Computed values

Calculations on the gas-phase reaction Si(CH3)3(OCH3) + cyclo[CH2SiH2CH2SiH2] → Si(CH3)3(CH2SiH2CH2SiH2OCH3) (second reactant: a molecular model of a carbosilane ring of two Si; surface modeled: a low-k organosilicate) with ωB97X-D3(BJ) yield a r(Si···O) in the product (cleaved bond) of 3.73 Å, a Mayer's bond order for the ruptured silicon-oxygen bond in the reaction product of 0.00, a newly formed Si–C bond distance in the product of 1.88 Å, a BO_Mayer(Si–C) of the new bond in the product of 1.03, a newly formed Si–O bond distance in the product of 1.65 Å and a BO_Mayer(Si–O) of the new bond in the product of 1.08.

With B3LYP-D4/C-PCM, we obtain for the first intermediate in the aqueous cleavage of the Si-O bond of SiF3-OSi(NH2)3 (a cluster model of silicon oxynitride) by HF (3 further explicit waters, etchant at 1 mol/L, associative path; at this point: adduct) a Si–O distance to the leaving group of 1.632 Å.